Ca2CrOsO6 (P21/m) / r2SCAN linear response / magnon bandwidth by linear response: 106 meV / Curie-Weiss temperature by linear response: -515 K / magnon speed by linear response: 36.1 km/s
K2MnSe2 (Ibam) / PBE / density: 3.18 g/cm³ / energy above competing phases: -35 meV/atom / cohesive energy: 3.16 eV/atom
cobalt monoboride (Cmcm) / r²SCAN / density: 7.59 g/cm³ / cohesive energy: 5.73 eV/atom / states at Fermi level: 0.313 per eV per atom; vs expt.: CoB (orthorhombic, Pnma): density = 7.32 g/cm³
LiLuOF2 (P21/c) / r²SCAN / volume: 11.6 Å³ per atom
MgTa3O5 (P-1) / r²SCAN / calculated band gap: 1.42 eV
CeFe4As12 (Im-3) / r²SCAN / shear modulus: 103.3 GPa / Young's modulus: 244 GPa
KCrN2H2 (R-3m) / HSE06 / calculated least direct gap: 2.15 eV
CsGdS2 (P6_3/mmc) / PBE / calculated band gap: 1.97 eV